DFT results

KNa<sub>2</sub>GaO<sub>3</sub> (Pnma); r2SCAN; NN Ga–O separation 1.82 Å; NN Na–O separation 2.30 Å; NN K–O separation 2.71 Å
Cu2BeSnSe4 (I-4); r2SCAN; NN Be–Se separation 2.25 Å; NN Cu–Se separation 2.41 Å; NN Sn–Se separation 2.57 Å